First-principles data

PBEsol predicts that a (010)-oriented surface of ordered In0.2Ga0.8P0.2Sb0.8 (space group Cm, #8) (4.3 Å thick film) has a surface energy of 0.5 J/m².
MACE-MPA-0 (machine-learned potential) predicts that Sb substituting for Sn (site 2 of 2) in MgZnSn2O6 (space group R3) (1 in 8) has a substitution energy of 0.8 eV.
PBEsol predicts that a Cd substitutional on Al (Cd_Al) in RuCuAl (space group F-43m, #216) (1 out of 8) has a substitution energy of 1.4 eV.
HSEsol gives a two-dimensional structure of PbSiCS (space group R3m, #160) (1-layer slab) a computed band gap of 1.2 eV.
r²SCAN predicts that a neutral As interstitial in Al4P3As (space group Cm) (48-atom cell, from the pure elements) has a formation energy of 3.9 eV.
r²SCAN gives the (11-20) surface of MgCdSe2 (space group R3m) (8.5 Å film) an electron affinity of 3.8 eV.
PBE predicts that a (010)-oriented surface of W2MoCrN4 (space group Cm, #8) (7.1 Å thick film) has a magnetic moment of 0.1 μB per atom.
PW91+SOC predicts that Hf substituting for Sc in ScNiSi (space group Pnma) (25% Hf) has a density of states within about 0.4 eV of the Fermi level of 0.553 states/eV per atom.
SevenNet-0 (machine-learned potential) predicts that B4N2AsP (space group R3m, #160) (remark: doubtful: it relaxed to a cell whose proportions differ from the given one's by over 8%) has a formation energy of -0.2 eV per atom.
LDA gives Te5Se3 (space group Pm-3m) (remark: doubtful: it includes the strain energy of another functional's geometry) an energy of mixing from Te and Se in the Pm-3m structure of 3.738 meV/atom.
LDA predicts that ordered In0.5Ga0.5AlO3 (space group R3, #146) has a formation energy of -2.7 eV per atom.
r²SCAN gives Ti4Ta2NbMoC8 (space group Pm, #6) a mean distance from Nb to its 6 nearest neighbours of 2.213 Å and a mean distance from Mo to its 6 nearest neighbours of 2.206 Å.
PBE predicts that a neutral Si vacancy (V_Si) (next to 1 Ge and 3 Si) in ordered Si0.5Ge0.5 (space group P-6m2, #187) (32 atoms per supercell) has a mean outward shift of the defect site's first shell of neighbours of 0.402 Å and a largest shift of a host atom of 0.719 Å.
LDA predicts that a neutral Te vacancy (site 2 of 2) in InTe (space group R3m) (under +1.2% of biaxial strain in the (0001) plane, 28-atom cell, In-rich) (remark: doubtful: it includes the strain energy of another functional's geometry) has a formation energy of 1.8 eV.
PBEsol gives ordered PbSe0.2Te0.8 (space group I4/mmm, #139) a lattice constant a of 4.515 Å, a lattice constant c of 31.86 Å, a density of 8.313 g/cm³, a mean distance to the nearest neighbour of 3.148 Å and a shortest distance between two atoms of 3.049 Å.
PET-OMAD-S (machine-learned potential) predicts that ordered Zr0.5Ti0.5VSi4 (space group C222, #21) has a shear modulus (Hill average) of 107.7 GPa, a Young's modulus (Hill average) of 260.0 GPa, a highest zone-centre vibration of the computed cell of 451.6 cm⁻¹, an energy of mixing from TiVSi4 and ZrVSi4 in the F222 structure of 2.406 meV/atom, a Poisson's ratio (Hill average) of 0.207 and a longitudinal speed of sound in a polycrystal of 7.893 km/s.
Measurements on SiO2 (amorphous) find an electron affinity of 0.9 eV (300 K, approximate). HSE06@PBE predicts that the (001) surface of alpha-cristobalite SiO2 (space group P41212) (8.8 Å film) has an electron affinity of 4.0 eV.
r²SCAN predicts that a (110) thin film of indium phosphide (approximately 8 Å thick, with Sb on the outermost P sites) has an electron affinity of 3.7 eV.
PBEsol predicts that a (100)-oriented surface of ordered Si0.5Ge0.5O2 (space group P21, #4) (8.8 Å thick film) has an electron affinity of 5.9 eV.
HSE06@PBE predicts that a (110)-oriented surface of anatase-type zirconia (space group I41/amd, #141) (7.1 Å thick film) has an ionization energy of 7.1 eV.
LDA gives a neutral O interstitial in Al (space group Fm-3m) (27-atom cell, from the pure elements) (remark: doubtful: it includes the strain energy of another functional's geometry) a formation energy of -4.2 eV.
PBE gives Te substituting for P in GaP (space group P3m1) (1 in 18) (remark: doubtful) a substitution energy of 1.3 eV.
Measurements on HAlO2 (boehmite, Cmcm) find a formation enthalpy of -987.4 kJ/mol (298 K). PBEsol predicts that pyrite-type HAlO2 has a formation energy of -2.3 eV per atom.
PBE gives the (10-10) surface of TlSe (space group P63/mmc) (13.5 Å film) a surface energy of 0.1 J/m².